## splitting of CH3C(CH3)NCHCH* into CH3CCH3* and CHCHN* on the NiAl(100) surface with aluminum as the outermost layer
optB88-vdW//rev-vdW-DF2 results
remark: not checked against measurements
reaction energy relative to isolated adsorbed species, without coadsorbate interactions: -0.85 eV

## GeS2 (amorphous), reaction S-S + CH3OH → S-OCH3 + H-S of one molecule with one S-S bond, minimum from a search over such bonds
r2SCAN on r2SCAN+rVV10 geometries results
remark: the same calculation in r2SCAN+rVV10 missed its lab check on reaction energies; a learned potential made the glass
E(product) − E(empty glass) − E(free molecule): 0.83 eV

## hydrogenated amorphous silicon carbide (SiC:H) with 42% H (modelled as Si40C44H60), reaction Si-CH3 + HBr → Si-Br + CH4 of one molecule with one Si-CH3 bond, at one 1.89 Å bond picked as typical, with the attacked Si bonded to 3 C and 1 Si, and the leaving C to 3 H and 1 Si at angles of 107°, 107° and 119° to the bond
rev-vdW-DF2 on r2SCAN+rVV10 geometries results
remark: the same calculation in r2SCAN+rVV10 missed its lab check on reaction energies; the glass is a bond-switching model
final-state energy relative to the free reactant molecule and pristine glass (by-product in the gas phase, negative if exoergic): -1.20 eV

## reaction Al(acac)(CH3)2* → Al(acac)(CH3)* + CH3* on Al/Ru-terminated RuAl(110), acac: acetylacetonate
RPBE//rev-vdW-DF2 results
remark: this method puts whole depositions too far uphill
reaction energy relative to isolated adsorbed species, without coadsorbate interactions: -0.01 eV

## the reaction CH3CHNCH3* → CH3CNCH3* + H* on Al/Cu-terminated θ-CuAl2(101)
optB88-vdW//rev-vdW-DF2 results
remark: not checked against measurements
reaction energy relative to isolated adsorbed species, without coadsorbate interactions: 0.19 eV

## hydroxylated m-HfO2(-111), OH_t = 2.3 nm⁻² and OH_br = 2.3 nm⁻² (t = terminal, br = bridging), reaction O-H* + MoF6 → O-MoF5* + HF (first ligand exchange), surface supercell of 1.31 nm²
rev-vdW-DF2//r2SCAN+rVV10 results
remark: not checked against measurements; a surface atom is also pulled from its site; other bonds change too
overall reaction energy, from separated reactants to separated products: -2.17 eV

## the reaction Zr(CH2)* → Zr* + CH2* on Al-terminated D023-ZrAl3(110)
rev-vdW-DF2 results
remark: this method puts whole depositions too far uphill
reaction energy relative to isolated adsorbed species, without coadsorbate interactions: 0.04 eV

## reaction acac* → CH3C(O)CHC(CH2)O* + H* on Al/Cu-terminated η2-CuAl(001) (axes b < c < a), acac: acetylacetonate
RPBE//rev-vdW-DF2 results
remark: not checked against measurements
reaction energy relative to isolated adsorbed species, without coadsorbate interactions: -0.21 eV